Computed values

A missing Ag atom in AgCuGeSe3 (space group Cc, no. 9) was studied in r2SCAN with HSE06 band edges, where its E(0/-1) - E_VBM equals 0.16 eV and its E_CBM - E(0/-1) equals 0.29 eV.